- amorphous In-Ga-Zn-O (In:Ga:Zn = 1:4:1), Ga atom (neighbours O at 1.82, 1.86, 1.86 and 1.92 Å; nearest metal Ga at 3.06 Å; 2.2 Å from the defect) at an O vacancy (charge +2; the missing O was bonded to 3 Ga; nearest metals Ga at 2.0 Å, Ga at 2.1 Å, Ga at 2.2 Å, Ga at 2.9 Å and Ga at 3.5 Å): LAK on r²SCAN geometries (remark: such values missed their lab check; a learned potential made the glass; includes a lasting rearrangement of the glass) nuclear quadrupole coupling constant C_Q of ⁷¹Ga 28.7 MHz, η_Q 0.23
- gaseous dicobalt hexacarbonyl tert-butylacetylene (CCTBA), O atom (bonded to C; one of 6 alike), isolated molecular species: RPBE ΔSCF on r²SCAN+rVV10 geometries O 1s core-electron binding energy (CEBE) relative to vacuum after calibration to a single measured line 539.28 eV, XPS chemical shift of O 1s vs. O bonded to 2 H in H2O(g) -0.62 eV
- aqueous cleavage of the Sn-O bond of Sn(OH)3-OZn(OH)(H2O)2 (a cluster model of an oxide of In, Ga, Zn or Sn, such as IGZO or ITO) by HF, 3 additional explicit waters, etchant concentration 1 mol/L, via initial coordination of the entering group to the metal: ωB97M-V/SMD//B3LYP-D4 (remark: this method missed its lab check; the metal has fewer neighbors than in many solids, so may react far more easily than its film; the metal may hold too few waters; ωB97M-V's barriers on metals are below measured ones; forms with a further bridge, which can be much lower, were left out) ΔG‡ at 25 °C (maximum rise in G from the reactants or any prior minimum) 62.7 kJ/mol, decadic logarithm of the Eyring–Polanyi rate per bond in s⁻¹ at 25 °C with etchant at 1 mol dm⁻³ 1.8
- aqueous equilibrium [TaO(OH)4(H2O)]⁻ + C6H6O2 ⇌ [TaO(C6H4O2)(OH)2(H2O)]⁻ + 2 H2O, ligand, in any protonation state: catecholate: PBE0-D3(BJ)/SMD//B3LYP-D4 with 12 explicit outer waters (remark: not checked against measurements, and ωB97M-V/SMD's mean absolute error on binding constants is 1.8 log units) decadic logarithm of K_eq at 25 °C 10.1
- bare W(110), HfCl4 adsorbed on a full inhibitor layer of butylamine (bound by BuNH2 → C4H10N* + ½ H2; 6.1 per nm²), less one molecule per cell,, 1.48 nm² cell: rev-vdW-DF2//r²SCAN+rVV10 (remark: not checked against measurements) ΔE_ads for the molecularly adsorbed state (negative = stable) -0.37 eV
- interstitial oxygen in amorphous indium gallium zinc oxide (In:Ga:Zn = 1:3:6), at a site where it rests at charge 0 as a peroxide ion, with O bonded to Ga at 1.92 Å, Zn at 2.13 Å, Zn at 2.19 Å, and O bonded to Zn at 2.08 Å, Ga at 2.08 Å: DFT-r2SCAN (remark: a learned potential made the glass; not checked against measurements, and a related check on crystals missed; a single hole may be bound too weakly; one site in one model; includes a lasting rearrangement of the glass; a lower form of another sort isn't counted; the holes would rather be in the valence band) (2-/-) level's depth below the conduction band minimum 1.42 eV, (2-/-) level relative to the valence band maximum -0.02 eV
- amorphous SiO2 with 4.1 OH per nm², reaction Mo(CO)6 → Mo(CO)5* + CO at a full inhibitor layer of butyltrihydroxysilane (bound by Si(nBu)(OH)3 + H* → SiC4H11O2* + H2O; 2.8 per nm²), less one molecule per cell,, 1.45 nm² cell, gas at 10 Pa: transition-state theory on HSE06-D3(BJ)//r²SCAN+rVV10 (remark: not checked against measurements; an unconfirmed saddle; one patch of a glass that a learned potential made; the slab has a lower form; with estimated vibrations) log10 of the rate constant from the adsorbed state in s⁻¹ at 250 °C -0.9
- a-InGaZnO4 at a low density of 4.75 g/cm³, In atom (neighbours O at 2.08, 2.15, 2.18, 2.27 and 2.34 Å; H at 1.88 Å; nearest metal Ga at 2.97 Å; 1.88 Å from the defect) at interstitial H (charge -1; as H on metal; nearest metals In at 1.9 Å, In at 2.1 Å, In at 2.8 Å, In at 2.8 Å and Zn at 2.9 Å): HSE06 on r²SCAN geometries (remark: such values missed their lab check, which had only other elements; a learned potential made the glass; the structure isn't a minimum in HSE06; usually not the lowest form at this charge) ¹¹⁵In quadrupolar coupling constant C_Q -118 MHz, η_Q 0.69
- asymmetric 35° boundary between (7 -9 2 13)- and (-5 -1 6 17)-terminated grains of hcp Ru: DFT-r2SCAN largest void radius, taken to atomic centers with no atomic radius subtracted 2.13 Å
- Lu4Ru7Ge6 [Im-3m, #229], r2SCAN-relaxed structure: r²SCAN + Boltzmann transport with a constant mean free path (remark: this method missed its lab check; the mean Hall coefficient's sign depends on the scattering that is assumed; the bands' parts of the mean Hall coefficient nearly cancel, so unequal scattering could change even its sign) low-field ordinary Hall constant at 295 K (positive if hole-like) 1.19 ×10⁻¹⁰ m³/C
- reaction Rh(CH2CHCH2)(CO)2* + O* → Rh(CO)2* + CH2CHCH2O* on the Rh(111) surface: harmonic transition-state theory on optB88-vdW//rev-vdW-DF2 (remark: the same calculation in rev-vdW-DF2 missed its lab check on barriers; the saddle is only one stage's, and another may be higher; DFT didn't follow the whole path) log10 of the forward rate constant in s⁻¹ at 200 °C, per site at unit coverages -3.5, log10 of the forward rate constant in s⁻¹ at 300 °C, per site at unit coverages -0.6, log10 of the forward rate constant in s⁻¹ at 400 °C, per site at unit coverages 1.5, log10 of the reverse reaction rate per site in s⁻¹ at unit coverages and 300 °C 5.9
- gaseous Ru(allyl)I, name: (allyl)iodoruthenium: ωB97M-V//ωB97X-D3(BJ) (remark: not checked against measurements; probably a little low, as the bonds to iodine come out too short) VEA 1.80 eV, VDE (anion) 1.98 eV
- gaseous MoF6, 10 Pa in 100 Pa N2: unimolecular rate theory on CCSD(T)//PBE0-D3(BJ) (remark: the same calculation in ωB97M-V missed its lab check on main-group rates) log10 of the upper limit to the total single-step unimolecular decomposition rate in s⁻¹ at 100 °C -30.2, log10 of the upper limit to the total single-step unimolecular decomposition rate in s⁻¹ at 200 °C -19.9, log10 of the upper limit to the total single-step unimolecular decomposition rate in s⁻¹ at 300 °C -13.2, log10 of the upper limit to the total single-step unimolecular decomposition rate in s⁻¹ at 400 °C -8.6, temperature at which the upper bound on the total single-step unimolecular decomposition rate constant reaches 0.01 s⁻¹ 650 °C
- TiP-type HfP [P63/mmc], r2SCAN structure: DFT-r2SCAN ballistic conductance per unit area across the (0001) plane 0.230 ×10¹⁵ S/m², ballistic conductance per unit area across the (10-10) plane 0.322 ×10¹⁵ S/m², ballistic conductance per unit area across the (11-20) plane 0.328 ×10¹⁵ S/m², ballistic conductance per unit area across the (10-11) plane 0.317 ×10¹⁵ S/m²
- HfCl4 on fluorinated cubic bixbyite In2O3(111) with F_br at 3.4 nm⁻², adsorbed without dissociation, 0.56/nm²: HSE06-D3//r²SCAN+rVV10 (remark: not checked against measurements; a bond of the surface opens) energy of adsorption, negative when adsorption is favorable -2.93 eV
- GaN (gallium nitride), arsenic at the nitrogen position (As_N), charge +1, spin 1/2, about C1 symmetry, nucleus: N with 4 Ga at 1.91 to 1.97 Å, 3.23 Å from the atom with the most spin: DFT-HSE06 isotropic hyperfine parameter A_iso of ¹⁴N 8.41 MHz, axial part b of the ¹⁴N hyperfine interaction (A∥ = a_iso + 2b) 5.37 MHz, ¹⁴N nuclear quadrupole coupling constant -0.49 MHz, quadrupolar asymmetry parameter η_Q 0.30, Voronoi spin population of the atom 0.100 electrons, s-projected spin magnetization within the atom's PAW sphere 0.004 electrons